Simulation summary

compound; symmetry; theory; volume [Å³/atom]
Au5Bi; R32, #155; PET-OMat-S (machine-learned potential); 20